Simulation summary

SrPtAs, (11-20) film, about 11 Å thick (on the ordered crystal's own axes), with Ba for the outermost Sr | GGA-PBEsol | work function: 3.31 eV
MoVC2 (P-3m1), (10-10) surface, 5.0 Å film | HSE | work function: 4.43 eV